DFT results

Within DFT-PBE, Pb6SSe2Te3 (C2) (+0.8% biaxial strain in the (100) plane) is found to have a computed direct gap Eg,dir of 0.603 eV.

LiBiO2 (P4mm) was studied in DFT-HSE06, where its computed direct gap Eg,dir equals 2.410 eV.